DFT results

MgGa2SiN4 (space group Pmn21), (100)-oriented surface | r²SCAN (remark: from the mean of two faces 1.0 eV apart) | ionization potential (semilocal DFT): 6.17 eV | electron affinity χ from a semilocal functional: 2.58 eV
CdSiP2 (space group I-42d), (110) surface, against: GaP | r2SCAN+rVV10 | ionization potential (semilocal DFT): 5.58 eV | electron affinity χ from a semilocal functional: 4.05 eV
terbium oxyhydroxide (space group P21/m), (001)-oriented surface, atoms: as cut, against: GaAs | r2SCAN+rVV10 (remark: 4f levels left out) | ionization potential (semilocal DFT): 7.92 eV | electron affinity χ from a semilocal functional: 3.44 eV
cadmium diarsenide (space group I4122), (411)-oriented surface, against: water | r2SCAN+rVV10 (remark: from the mean of two unlike faces) | ionization potential (semilocal DFT): 5.13 eV | electron affinity χ from a semilocal functional: 4.51 eV
zinc aluminum telluride (space group I-4), (102)-oriented surface, against: ZnTe | r2SCAN+rVV10 | ionization potential (semilocal DFT): 5.75 eV | electron affinity χ from a semilocal functional: 3.70 eV
SrCa3O4 (space group R-3m), (01-18) surface | r²SCAN | ionization potential (semilocal DFT): 4.20 eV | electron affinity χ from a semilocal functional: 0.22 eV
Sr3In2P4 (space group Pnnm), (001) surface, atoms: as cut | r2SCAN+rVV10 | ionization potential (semilocal DFT): 3.95 eV | electron affinity χ from a semilocal functional: 2.97 eV
Cu3VO6 (space group Cmc21), (100) surface, atoms: as cut, against: InP | r²SCAN | ionization potential (semilocal DFT): 5.93 eV | electron affinity χ from a semilocal functional: 5.19 eV | conduction band offset relative to InP (semilocal DFT): -0.85 eV | semilocal valence band offset (hole barrier) from InP: 0.57 eV | lower of the electron and hole injection barriers from InP in non-hybrid DFT: -0.85 eV
YSBr (space group Pmmn), (010)-oriented surface, atoms: as cut | r2SCAN+rVV10 | ionization potential (semilocal DFT): 5.58 eV | electron affinity χ from a semilocal functional: 2.37 eV
AgZn3GaS5 (space group P1), (021) surface, atoms: as cut | r2SCAN+rVV10 | ionization potential (semilocal DFT): 5.54 eV | electron affinity χ from a semilocal functional: 3.36 eV
CsYCdSe3 (space group Cmcm), (010)-oriented surface, atoms: as cut | r2SCAN+rVV10 | ionization potential (semilocal DFT): 2.48 eV | electron affinity χ from a semilocal functional: -0.11 eV
bismuth disulfide (space group C2/m), (001)-oriented surface | r2SCAN+D3 | ionization potential (semilocal DFT): 5.16 eV | electron affinity χ from a semilocal functional: 3.82 eV
MgBe2Se3 (space group Cmc21), (100)-oriented surface, against: water | r2SCAN+rVV10 | ionization potential (semilocal DFT): 6.49 eV | electron affinity χ from a semilocal functional: 2.53 eV
brownmillerite Sr2In2O5, (110)-oriented surface | r2SCAN+rVV10 | ionization potential (semilocal DFT): 3.89 eV | electron affinity χ from a semilocal functional: 2.47 eV
ZnInAsSe (space group Pmn21), (010)-oriented surface | r2SCAN+rVV10 | ionization potential (semilocal DFT): 5.20 eV | electron affinity χ from a semilocal functional: 4.53 eV
TaBO4 (space group I41/amd), (100) surface, against: SiC | r²SCAN | ionization potential (semilocal DFT): 8.16 eV | electron affinity χ from a semilocal functional: 4.12 eV | electron injection barrier from cubic SiC (non-hybrid DFT): 0.36 eV | valence-band offset ΔEv seen by holes from cubic SiC (semilocal DFT): 1.97 eV | min(Φe, Φh) for injection from cubic SiC (no hybrid functional): 0.36 eV
ScIn3S6 (space group I41/amd), (001)-oriented surface | r2SCAN+rVV10 | ionization potential (semilocal DFT): 6.30 eV | electron affinity χ from a semilocal functional: 5.03 eV
ZnMnO3 (space group R-3), (01-12)-oriented surface, against: CdTe | r2SCAN+rVV10 | ionization potential (semilocal DFT): 6.46 eV | electron affinity χ from a semilocal functional: 4.37 eV
Sr3Al2O6 (space group P21/c), (10-1) surface | r2SCAN+rVV10 | ionization potential (semilocal DFT): 5.25 eV | electron affinity χ from a semilocal functional: 1.70 eV
RbCrV2O7 (space group P2/c), (001)-oriented surface | r2SCAN+rVV10 | ionization potential (semilocal DFT): 5.69 eV | electron affinity χ from a semilocal functional: 4.38 eV
CsMg4P3 (space group R-3m), (0001)-oriented surface, against: water | r2SCAN+rVV10 | ionization potential (semilocal DFT): 1.45 eV | electron affinity χ from a semilocal functional: -0.01 eV
RuIn3 (space group P42/mnm), (100) surface | r2SCAN+rVV10 | ionization potential (semilocal DFT): 4.18 eV | electron affinity χ from a semilocal functional: 3.92 eV
Ga4GeC4 (space group P63mc), (0001)-oriented surface, atoms: as cut | r2SCAN+rVV10 | ionization potential (semilocal DFT): 3.02 eV | electron affinity χ from a semilocal functional: 2.06 eV
zinc blende beryllium telluride, (110)-oriented surface | r²SCAN | ionization potential (semilocal DFT): 5.42 eV | electron affinity χ from a semilocal functional: 3.05 eV
Ho4O4S3 (space group Amm2), (100)-oriented surface, against: Si | r2SCAN+rVV10 (remark: a learned potential puts a cut that couldn't be used 0.09 J/m² lower; 4f levels left out) | ionization potential (semilocal DFT): 5.28 eV | electron affinity χ from a semilocal functional: 2.94 eV
Cd2OS (space group Pna21), (100) surface | r2SCAN+rVV10 | ionization potential (semilocal DFT): 6.37 eV | electron affinity χ from a semilocal functional: 5.49 eV
orthorhombic MgGeN2 (space group Pna21), (010) surface, against: GaN | r²SCAN | ionization potential (semilocal DFT): 5.93 eV | electron affinity χ from a semilocal functional: 2.59 eV
Gd2HgO4 (space group C2/m), (010)-oriented surface, atoms: as cut | r2SCAN+rVV10 | ionization potential (semilocal DFT): 4.92 eV | electron affinity χ from a semilocal functional: 2.24 eV
Cd4Ta2O9 (space group P-3c1), (10-12)-oriented surface | r²SCAN | ionization potential (semilocal DFT): 6.60 eV | electron affinity χ from a semilocal functional: 3.77 eV
SrCaPb (space group Pnma), (010)-oriented surface, atoms: as cut, against: Si | r2SCAN+rVV10 | ionization potential (semilocal DFT): 3.50 eV | electron affinity χ from a semilocal functional: 2.98 eV
Bi2S3 (space group Pnma), (010) surface, atoms: as cut | r2SCAN+rVV10 | ionization potential (semilocal DFT): 5.51 eV | electron affinity χ from a semilocal functional: 4.01 eV
ZnHfF6 (space group R-3), (01-12)-oriented surface, atoms: as cut | r2SCAN+rVV10 | ionization potential (semilocal DFT): 10.48 eV | electron affinity χ from a semilocal functional: 3.64 eV